Computed values

Zr3Ni2Zn (P4/mmm) by DFT-r2SCAN → ρ_calc 7.43 g/cm3, atomization energy per atom 4.94 eV atom⁻¹, DOS at the Fermi level 0.858 per eV per atom
Zr2CuSi2PSe (P4/nmm) by r2SCAN+rVV10 → ρ_calc 5.91 g/cm3, atomization energy per atom 5.55 eV atom⁻¹, DOS at the Fermi level 0.116 per eV per atom
BeAl2SiN4 (Pmn21) by DFT-r2SCAN → ρ_calc 3.25 g/cm3, energy relative to competing phases 26 meV atom⁻¹, atomization energy per atom 5.84 eV atom⁻¹
CrSi (P4/nmm) by DFT-r2SCAN → ρ_calc 5.75 g/cm3, energy relative to competing phases 97 meV atom⁻¹, atomization energy per atom 4.22 eV atom⁻¹, DOS at the Fermi level 0.29 per eV per atom [experiment: CrSi (B20, P213): density = 5.38 g/cm³]
NaAuIn2S4 (I-42m) by DFT-PBEsol → ρ_calc 4.84 g/cm3, energy relative to competing phases 94 meV atom⁻¹
Sc2Zr2RhIn (P4/mmm) by DFT-r2SCAN → ρ_calc 6.58 g/cm3, energy relative to competing phases 35 meV atom⁻¹, atomization energy per atom 5.08 eV atom⁻¹, DOS at the Fermi level 0.75 per eV per atom
CsLiNi6Sb2O12 (C2/m) by r2SCAN+U → ρ_calc 5.38 g/cm3, energy relative to competing phases 26 meV atom⁻¹
TaNb2Ge6 (C222) by DFT-r2SCAN → ρ_calc 9.19 g/cm3, energy relative to competing phases 8 meV atom⁻¹, atomization energy per atom 5.18 eV atom⁻¹, DOS at the Fermi level 0.45 per eV per atom